DFT results

Experiment gives K2MgMo2O8·2H2O (P-1) a density of 3.037 g/cm³ (triclinic, X-ray density, X-ray powder diffraction). r2SCAN gives K₂MgMo₂O₈·2H₂O (P1̄) a mass per unit volume of 3.05 g/cm^3, a formation energy with respect to competing phases of -17 meV per atom and a crystal binding energy relative to isolated atoms of 4.74 eV per atom.

r2SCAN gives ErMgF5 (P21/m) (remark: 4f moments left out) a net magnetization of 0.00 Bohr magnetons per atom.

HSEsol predicts that BiLi₂Na (Fm3̄m) has a formation energy from the elements of -0.60 eV per atom.

r2SCAN gives bismuth oxysulfide (Pnnm) a volume of 18.1 Å³/atom.

HSE06 predicts that Al₂Pm₂CaO₇ (I4/mmm) (remark: 4f levels left out) has a theoretical smallest direct band-gap energy E_g,dir of 5.27 eV.

r2SCAN+U predicts that VLi₇F₉ (Cm) has a highest magnetic moment on any atom of 2.18 Bohr magnetons, a μ_0M_s of 0.00 T and an energetic preference for ferromagnetism over the lowest-lying alternative ordering of -115 meV per magnetic atom.

r2SCAN+rVV10 predicts that orthorhombic antiperovskite Sr₃SiO has a formation energy from the elements of -1.53 eV per atom.

HSE06 gives KTlTe (P63/mmc) a theoretical smallest direct band-gap energy E_g,dir of 0.46 eV.